Computed values

Formula & Space group & System & Theory & Remark & Final-state contribution to the C 1s core-level shift relative to the perfect crystal [eV] \\
\hline
C & Fd-3m & As on C's site, charge +1, atom: C with 3 C at 1.52 Å and 1 As at 1.77 Å, 1.8 Å from the defect & r2SCAN ΔSCF & such values missed their lab check; one k-point can split like atoms by about 0.3 eV & -0.11 \\